{"formula": "clean (110) surface of tantalum", "case": "surface Ta atom (bonded to 10 Ta, and to Cl of the adsorbate; level with the adsorbate-free surface's top heavy atom; one of 2 alike) beside reacted HCl (split into Cl (on Ta) and H (on Ta)), 0.81 nm⁻² coverage", "xc": "r2SCAN+rVV10", "remark": "other products may be lower", "shortest Ta–Ta bond length [angstrom]": 2.79, "longest Ta–Ta bond length [angstrom]": 3.48, "length of the Ta-Cl bond to the adsorbed species [angstrom]": 2.54}